With r2SCAN, we obtain for the (0001) surface of TbAuGe (P63mc) (ending in half a plane of Tb over Ge) a vacuum work function of 2.51 eV.